Calculated properties

KCo2TeO6 [P6322]
functional: r2SCAN+rVV10
volumetric mass density: 4.43 g cm⁻³
energy of cohesion: 4.45 eV atom⁻¹

MoNiAs2 [P21/m]
functional: DFT-r2SCAN
volumetric mass density: 8.30 g cm⁻³
energy relative to competing phases: 40 meV/atom
energy of cohesion: 4.28 eV atom⁻¹
density of states at the Fermi level: 0.52 per eV per atom

TmNiIn [P-62m, No. 189]
functional: DFT-r2SCAN
volumetric mass density: 9.85 g cm⁻³
energy relative to competing phases: 8 meV/atom
density of states at the Fermi level: 0.85 per eV per atom

TlMn3O6 [Cm, No. 8]
functional: r2SCAN+U
volumetric mass density: 5.29 g cm⁻³